lutetium nickel borocarbide (LuNi2B2C) (I4/mmm)
functional: r²SCAN
free-carrier plasma frequency: 4.77 eV
RMS Fermi velocity: 4.03 ×10⁵ m/s
product of resistivity and mean free path: 9.82 ×10⁻¹⁶ Ω m²
minimum unscreened plasma frequency: 4.57 eV
largest principal plasma frequency: 4.87 eV
electrical resistivity times electron mean free path (ρ·λ) for transport along the best axis: 9.62 ×10⁻¹⁶ Ω m²
observed: plasma energy 4 eV (single crystal)

Ac3CrN5 (I4/mcm)
functional: r²SCAN
computed bandgap energy: 0.6 eV

Ca5 Fe4 Mn4 O24 Sr3 (Cm)
functional: HSE
computed bandgap energy: 0.0 eV

Ir3 La2 Si5 (Ibam)
functional: r²SCAN
reflectance (λ = 450 nm): 43 %
reflectance (λ = 550 nm): 40 %
reflectance (λ = 633 nm): 42 %
reflectance (λ = 650 nm): 42 %